crystal & space group & case & method & remark & result \\
\hline
CuAcTeO$_6$ & P312, No. 149 & (11$\bar{2}$0) facet, 7.8 Å film & r²SCAN+D3(BJ) & - & highest spin moment of any atom 0.671 μB \\
Co$_2$B$_2$O$_5$ & P$\bar{1}$, No. 2 & - & r²SCAN+rVV10 & - & highest spin moment of any atom 2.646 μB \\
FeLa$_2$NaO$_6$ & R$\bar{3}$, No. 148 & - & PBEsol+SOC & - & highest spin moment of any atom 2.321 μB; maximum on-site orbital magnetic moment (absolute value) 0.003 μB \\
Ta$_2$CuO$_6$ & P$\bar{1}$, No. 2 & - & LDA+U & not the ground state & highest spin moment of any atom 0.671 μB \\
GaCu$_4$Gd & F$\bar{4}$3m, No. 216 & - & BEEF-vdW & - & highest spin moment of any atom 6.760 μB \\
WZn$_2$MnO$_6$ & R3, No. 146 & - & PBEsol & not the ground state & highest spin moment of any atom 4.032 μB \\
Ni$_2$P$_2$O$_7$ & C2/m, No. 12 & (110) facet, 5.0 Å film & r²SCAN+rVV10 & not the ground state & highest spin moment of any atom 1.694 μB \\
InAl5As6 & R3 & neutral As vacancy (site 1 of 4), 24-atom cell & MS1 & - & highest spin moment of any atom 0.077 μB \\